DFT results

1. InSn [#65]: r²SCAN 5s-projected electron count per In site in the occupied bands 1.4, centre of gravity of the occupied In 5s states with respect to the Fermi energy -4.55 eV, 5p-projected electron count per In site in the occupied bands 1.7, centre of gravity of the occupied In 5p states with respect to the Fermi energy -4.08 eV, 5s-projected electron count per Sn site in the occupied bands 1.6, centre of gravity of the occupied Sn 5s states with respect to the Fermi energy -6.55 eV
2. AgRe4O8F13 [#5]: r2SCAN+rVV10 4d-projected electron count per Ag site in the occupied bands 9.9, normalized first moment of the occupied Ag 4d projected density of states about the VBM -0.22 eV, 5d-projected electron count per Re site in the occupied bands 3.7, normalized first moment of the occupied Re 5d projected density of states about the VBM -5.76 eV, 2p-projected electron count per O site in the occupied bands 4.4, normalized first moment of the occupied O 2p projected density of states about the VBM -3.14 eV